Computed values

WC gives Pt5Au intermetallic (#123) (+2.4% biaxial strain in (001), no Poisson relaxation) an electronic density of states near the Fermi level (within about 0.2 eV) of 1.579 states/eV per atom. DFT-LDA gives CuAl5 (C2/m) an electronic density of states near the Fermi level (within about 0.2 eV) of 0.369 states/eV per atom.